When ZrHfS3Se (P3m1) is calculated with RPA@r2SCAN, the E_f is -1.7 eV atom⁻¹.
When In2GaAlS4 (I-4) is calculated with DFT-r2SCAN, the E_f is -0.8 eV atom⁻¹.
When SrCaIr2Fe2Sn4 (C222) is calculated with MS-B86bl (remark: not the ground state; doubtful: it includes the strain energy of another functional's geometry), the E_f is -0.2 eV atom⁻¹.
We ran rev-vdW-DF2 on AuCNS (R3m) and found that its E_f is 0.5 eV atom⁻¹.
We ran PET-MAD-S 1.6 (machine-learned potential) on W2VSi2Ge (Cmmm) and found that its E_f is 0.2 eV atom⁻¹.
We ran DFT-PBEsol on Hf2SnGeO8 (C222) and found that its E_f is -2.6 eV atom⁻¹.
We ran DFT-PBEsol on LaMoGeN (P4/nmm) and found that its E_f is -0.7 eV atom⁻¹.
When MgTi2O4 (Cmcm) is calculated with TPSS (remark: doubtful: it includes the strain energy of another functional's geometry), the E_f is -2.9 eV atom⁻¹.